- Al1 Nb2 O8 Y1 (#5): PBEsol (remark: doubtful: two programs disagree under PBEsol) mean electron mass 3.90 electron masses